Simulation summary

trigonal KAgTeCl₆ [No. 149]
functional: r2SCAN+rVV10 shifted to the HSE06 gap
zero-frequency electronic refractive index: 1.95
ε_∞: 3.81
n at 589 nm: 2.04
birefringence in the long-wavelength limit: 0.052
birefringence (λ = 589 nm): 0.070
Abbe number V_d: 14

Rb3Ac2BiSe6 [C2/m]
functional: r2SCAN+rVV10
conduction-band density-of-states effective mass: 2.2 m_e
effective density of states in the conduction band at 300 K: 8.2e+19 cm^-3
energy separation to the next conduction band: 0.10 eV
effective hole mass: 3.0 m_e
valence-band density-of-states effective mass: 7.9 m_e
N_V (300 K): 5.6e+20 cm^-3

triclinic TlMnBr₄ [No. 2]
functional: r2SCAN+U+rVV10
formation energy: -0.87 eV per atom

cubic TiMnRuSb [No. 216]
functional: r2SCAN
Ti 3d PDOS per atom integrated over occupied states: 2.9
Ti 3d-band center vs. VBM (occupied states): -2.64 eV
Mn 3d PDOS per atom integrated over occupied states: 6.2
Mn 3d-band center vs. VBM (occupied states): -1.53 eV
Ru 4d PDOS per atom integrated over occupied states: 7.6
Ru 4d-band center vs. VBM (occupied states): -3.19 eV

Y3RhIr2Sn3 [P-62m]
functional: r2SCAN
minimum rhodium–tin bond distance d_min: 2.75 Å
minimum iridium–tin bond distance d_min: 2.83 Å
minimum yttrium–iridium bond distance d_min: 2.98 Å

orthorhombic TiPt₂Cu [No. 59]
functional: r2SCAN
DOS at E_F: 0.42 per eV per atom

rhombohedral KAg₂AlF₆ [No. 148]
functional: r2SCAN shifted to the HSE06 gap
zero-frequency electronic refractive index: 1.52
ε_∞: 2.30
n at 589 nm: 1.53
birefringence in the long-wavelength limit: 0.004
birefringence (λ = 589 nm): 0.004
Abbe number V_d: 69

tetragonal PtIrO₄ [No. 109]
functional: r2SCAN shifted to the HSE06 gap
RI at 589 nm (polarization ⊥ c): 1.94
index of refraction for c-polarized light (589 nm): 2.26

tetragonal SrPd₂Al₂ [No. 129]
functional: r2SCAN
ħω_p: 4.98 eV
Fermi-surface rms average of v_F: 6.28 ×10⁵ m/s
ρ·λ: 13.2 ×10⁻¹⁶ Ω m²
ħω_p,min: 3.59 eV
largest intraband plasma frequency: 5.55 eV
product of resistivity and electron mean free path along the most favourable axis: 10.4 ×10⁻¹⁶ Ω m²

hexagonal CaRh₃Ge₂ [No. 191]
functional: r2SCAN
formation energy: -0.76 eV per atom

KCu2NbS4 [Ama2]
functional: r2SCAN
mean atoms-in-molecules (AIM) charge on K: 0.88 e
mean atoms-in-molecules (AIM) charge on Cu: 0.48 e
mean atoms-in-molecules (AIM) charge on Nb: 1.78 e
mean atoms-in-molecules (AIM) charge on S: -0.90 e

tetragonal Fe₂Rh₅Pd [No. 139]
functional: r2SCAN
interband part of Im ε(ω) at a photon energy of 3 eV: 16
interband part of Im ε(ω) at a photon energy of 5 eV: 5.5

Yb2Ti2O5Se2 [C2/m]
functional: r2SCAN
formation energy: -2.91 eV per atom

cubic TlHg₂PaCl₆ [No. 225]
functional: r2SCAN+rVV10
conduction-band density-of-states effective mass: 30 m_e
effective density of states in the conduction band at 300 K: 4e+21 cm^-3
energy separation to the next conduction band: 0.28 eV
effective hole mass: 3.7 m_e
valence-band density-of-states effective mass: 10 m_e
N_V (300 K): 8.2e+20 cm^-3

Zn2InSbO6 [R3]
functional: r2SCAN
elastic tensor component C15: -8.0 GPa

rhombohedral CuAg₆Au₁₂ [No. 148]
functional: r2SCAN
worst-axis ρ_0λ: 11.8 ×10⁻¹⁶ Ω m²

orthorhombic Sr₂GeSi [No. 38]
functional: r2SCAN
PDOS(E_F) of strontium 4d orbitals per eV per atom of Sr: 0.31
PDOS(E_F) of germanium 4s orbitals per eV per atom of Ge: 0.025
PDOS(E_F) of germanium 4p orbitals per eV per atom of Ge: 0.14
PDOS(E_F) of silicon 3p orbitals per eV per atom of Si: 0.14

trigonal CaPbZnCl₆ [No. 163]
functional: r2SCAN+rVV10
minimum zinc–chlorine bond distance d_min: 2.46 Å
minimum calcium–chlorine bond distance d_min: 2.71 Å
minimum lead–chlorine bond distance d_min: 2.89 Å

monoclinic InAlSe₂ [No. 8]
functional: r2SCAN+rVV10
average electron effective mass: 0.25 m_e

tetragonal lead(IV) oxide [No. 141]
functional: r2SCAN
pressure coefficient of the band gap dE_g/dP: 23.7 meV/GPa
calculated volume deformation potential of the band gap a_V: -2.66 eV
calculated volume deformation potential of the minimum direct band gap: -4.71 eV
incompressibility K: 112 GPa
expt.: PbO2 (rutile type, P42/mnm): bulk modulus 175 GPa

triclinic K₂LiV₅O₁₄·5H₂O [No. 2]
functional: r2SCAN
minimum oxygen–hydrogen bond distance d_min: 0.96 Å
minimum vanadium–oxygen bond distance d_min: 1.59 Å
minimum lithium–oxygen bond distance d_min: 2.06 Å
minimum potassium–oxygen bond distance d_min: 2.68 Å

tetragonal Ta₂NbRu [No. 123]
functional: r2SCAN
mean atoms-in-molecules (AIM) charge on Ta: 0.63 e
mean atoms-in-molecules (AIM) charge on Nb: 0.19 e
mean atoms-in-molecules (AIM) charge on Ru: -1.45 e

trigonal ErTmO₂(CN₂) [No. 156]
functional: r2SCAN shifted to the HSE06 gap
RI at 589 nm (polarization ⊥ c): 1.85
index of refraction for c-polarized light (589 nm): 2.22

monoclinic SrMoF₇ [No. 4]
functional: r2SCAN+U shifted to the HSE06 gap
refractive index along the b axis at 589 nm: 1.70
refractive index nearly perpendicular to (100) at a wavelength of 589 nm: 1.70
n at 589 nm along the indicatrix axis 9° from the crystallographic c axis: 1.73

SrMn2CrF8 [Cmmm]
functional: r2SCAN+U
electron mass parallel to the a-axis: 0.62 m_e
b-axis electron effective mass: 0.64 m_e
electron effective mass m_e* along the c direction: 0.65 m_e

Na2NiBr4 [Cmmm]
functional: r2SCAN+U+rVV10
conduction-band density-of-states effective mass: 7.9 m_e
effective density of states in the conduction band at 300 K: 5.6e+20 cm^-3
energy separation to the next conduction band of the same spin: 0.04 eV
effective hole mass: 1.5 m_e
valence-band density-of-states effective mass: 4.4 m_e
N_V (300 K): 2.3e+20 cm^-3

trigonal RbPrCr₂O₈ [No. 164]
functional: r2SCAN shifted to the HSE06 gap
remark: 4f levels left out
direct absorption edge (α = 1 μm⁻¹): 4.17 eV
calculated absorption onset energy minus bandgap: 0.07 eV
direct absorption edge (α = 10 μm⁻¹): 4.23 eV
absorption coefficient at 589 nm from direct transitions: 0.00 per μm
theoretical maximum power conversion efficiency of a 0.5 μm thick solar cell from direct absorption: 0.0 %

V2MoRh3 [P4/mmm]
functional: r2SCAN
remark: metallic, and in good metals electrons carry most of the heat
Pugh ratio (K/G): 2.28
longitudinal speed of sound: 6.43 km/s
shear wave velocity: 3.38 km/s
average speed of sound: 3.78 km/s
Θ_D: 470 K
minimum lattice contribution to the thermal conductivity: 1.3 W/m·K

triclinic C₂H₈N₄O₄S₂ [No. 2]
functional: r2SCAN+rVV10
hole eff. mass (12° from [011]): 3.4 m_e
hole eff. mass (23° from [11̄0]): 4.5 m_e
effective mass of holes at 24° to the ab-plane normal: 12 m_e

tetragonal Ta₅CrRu₄ [No. 123]
functional: r2SCAN
total spin mag. moment incl. SO coupling: 0.50 μB per formula unit

Ca2MnPuO6 [R-3]
functional: r2SCAN+U
net magnetic moment μ: 0.70 μB/atom

orthorhombic TaV₁₄W [No. 65]
functional: r2SCAN
ħω_p: 4.91 eV
Fermi-surface rms average of v_F: 3.20 ×10⁵ m/s
ρ·λ: 7.24 ×10⁻¹⁶ Ω m²
ħω_p,min: 4.06 eV
largest intraband plasma frequency: 6.00 eV
product of resistivity and electron mean free path along the most favourable axis: 5.00 ×10⁻¹⁶ Ω m²